[DFT-PBEsol] ordered In0.5Ga0.5P0.75As0.25 [No. 160]: calculated HOMO-LUMO energy gap ΔEHL = 0.137 eV
[DFT-r2SCAN] Ag3SiF7 [No. 8]: calculated HOMO-LUMO energy gap ΔEHL = 1.496 eV
[DFT-r2SCAN] B5P2As2Sb [Imm2], Hg substituting for B (next to 2 As and 2 Sb), 1 in 25 (remark: doubtful: the moment doesn't fit the electron count, so bands are partly filled on this k-mesh): calculated HOMO-LUMO energy gap ΔEHL = 0.000 eV
[DFT-PBEsol] Sr6Sn2O (strontium tin oxide) [No. 14], V_Sr^0 center (site 2 of 3), 36-atom cell: calculated HOMO-LUMO energy gap ΔEHL = 0.000 eV